{"compound": "ordered BiSbSe1.5Te1.5", "system": "substitutional S impurity at the Se site (3-fold site) in a sheet, 1 out of 6", "method": "optB86b-vdW", "remark": "doubtful: it includes the strain energy of another functional's geometry", "substitutional energy [eV]": -0.07}
{"compound": "ordered Hf0.25Zr0.5Ti0.25Se2", "space_group": "P3m1, trigonal", "system": "substitutional P impurity at the Se site (site 7 of 8), 1 out of 32", "method": "r²SCAN+D3(BJ)-ATM+SOC", "remark": "doubtful: it includes the strain energy of another functional's geometry", "substitutional energy [eV]": 2.11}
{"compound": "GaCo2Zr5", "space_group": "I4/mcm, tetragonal", "system": "substitutional Li impurity at the Ga site, 1 out of 4", "method": "DFT (r2SCAN)", "substitutional energy [eV]": 2.27}
{"compound": "alpha-PbO2-type germanium oxide", "space_group": "Pbcn, orthorhombic", "system": "substitutional Cu impurity at the Ge site, 1 out of 8", "method": "DFT (PBEsol)", "substitutional energy [eV]": 5.42}